Simulation summary

RPBE ΔSCF on r²SCAN+rVV10 geometries run on bare Rh(111) surface, O atom (in CO; bonded to C; one of 2 alike) of the adsorbed product of the step Co(C5H5)(CO)* → Co(C5H5)* + CO* (earlier: CoCp(CO)2 dissociates at its bond to CO), θ = 1.01 nm⁻² (remark: its lab check passed, but had no case like this; may be in another magnetic state; the product may have lower forms) finished: O 1s core-level binding energy (CLBE, Fermi-level reference, aligned to one measured peak) = 530.42 eV
harmonic transition-state theory on RPBE//rev-vdW-DF2 run on HCOOH* → COOH* + H* on Ir(111) precovered with 2.9 PF3/nm², in-plane cell area 1.03 nm² (remark: any barrier to entering the layer is left out) finished: log10 of the unblocked reaction probability per gas-surface encounter at 300 °C (no blocking by the layer) = -10.8
DFT-LDA run on polar Pca2₁ HfO2 with cation-site fractions of 6.25% Mg and 12.5% Ta, cell relaxed to zero stress, single Hf26Ta4Mg2O64 SQS, all units switched together via the tetragonal structure (remark: not checked against measurements; the tetragonal structure is distorted) finished: ferroelectric switching energy barrier = 70.9 meV per formula unit, energy offset of the reversed-polarization state from the starting state, without dopant migration = -6.9 meV per formula unit, c-axis spontaneous polarization, half the polarization change on switching = 56.0 μC/cm2
ωB97M-V/SMD//B3LYP-D4 run on first intermediate species in the mechanism by which HF2⁻ splits the Sn–O linkage of Sn(OH)2F–OSn(OH)3 (a molecular cluster model of SnO2) in water, 3 further explicit waters, etchant at 1 mol/L, a path on which the metal first binds the new group; at this point: with the bond whole and a new group other than water on the metal finished: Wiberg bond order between the central Sn and the leaving O = 0.43, central Sn atomic charge (IAO) = 2.03 e, partial charge on the leaving oxygen from intrinsic atomic orbital analysis = -0.88 e